Calculations on TiMoCo3Pt3 in P-4m2, No. 115 with PBEsol+DMFT yield a largest local d moment surviving at long times in the paramagnet of 0.991 Bohr magnetons, a maximum instantaneous local moment of a d shell of 1.790 Bohr magnetons and a ratio of the quasiparticle effective mass to the band mass of 1.946.
With DFT (PBEsol), we obtain for a (100)-oriented surface of USi2 in I4_1/amd, No. 141 (film 5.8 angstroms in thickness) a specific surface energy of 1.97 J/m².
With optB88-vdW, we obtain for a (100)-oriented surface of Ca2Pd3Sb2 in C2/m, No. 12 (film 14.9 angstroms in thickness) an E_vac − EF of 3.43 eV.
With r2SCAN meta-GGA, we obtain for the (010) surface of Ti2Ni2GeSi in Pmc21 (7.0 Å film) a density of states within about 0.2 eV of the Fermi energy of 0.961 states/eV per atom.